DFT results

CaGeO3 in P-1 / r²SCAN (remark: without LO-TO splitting) / highest-frequency Γ mode without LO–TO splitting 834 cm^-1